Task: estimate the HSE06 on r²SCAN+rVV10 geometries result for a freestanding (110)-oriented tetragonal ZrO2 (P42/nmc) thin film with a thickness of 6 cation layers (indexed in a 3.6 × 3.6 × 5.2 Å basis, double-sided NH3 adsorption, 2 per side per 26 Å² cell) (remark: not checked against measurements; the bare film is only metastable; it may have no barrier to the lower form; only metastable).
Answer: energy change from the bare film (per NH3 taken up, negative if favorable) -0.666 eV